We ran r²SCAN on vacancy-assisted Sb migration in RuAl (Pm3̄m) (starting from Sb on Ru's site and a vacancy of Ru, whose lowest pair has Sb moved to Al's site) and found that its Bader charge of Sb (at the transition state) is 0.26 e, its magnetic moment of Sb (at the transition state) is 0 μB, its relaxation volume (at the transition state) is 11.3 Å³, its shortest Sb-Ru distance (at the transition state) is 2.56 Å and its shortest Sb-Al distance (at the transition state) is 2.84 Å.
We ran r²SCAN on a Sb_Ni center in NiSi (Pnma) and found that its Bader charge of Sb is 0.02 e, its magnetic moment of Sb is 0 μB, its relaxation volume is 18.7 Å³, its shortest Sb-Si distance is 2.56 Å and its shortest Sb-Ni distance is 2.61 Å.
When antimony in place of an tungsten atom in amorphous W₃₉Si₂₃N₃₈ (mean over sites) is calculated with r²SCAN (remark: a learned potential made the glass), the Bader charge of Sb is 0.32 e, the Bader volume of Sb is 19.2 Å³, the magnetic moment of Sb is 0 μB and the distance from Sb to its nearest atom is 2.29 Å.
We ran r²SCAN on Sbᵢ diffusion in TaN (P6̄m2) and found that its Bader charge of Sb (at the transition state) is 0.21 e, its magnetic moment of Sb (at the transition state) is 0 μB, its relaxation volume (at the transition state) is 32.6 Å³, its shortest Sb-N distance (at the transition state) is 2.04 Å and its shortest Sb-Ta distance (at the transition state) is 2.37 Å.
We ran r²SCAN on Sb on Ru's site in amorphous Ru50Ti50 (mean over sites) (remark: a learned potential made the glass) and found that its Bader charge of Sb is -0.71 e, its Bader volume of Sb is 21.9 Å³, its magnetic moment of Sb is 0 μB and its distance from Sb to its nearest atom is 2.61 Å.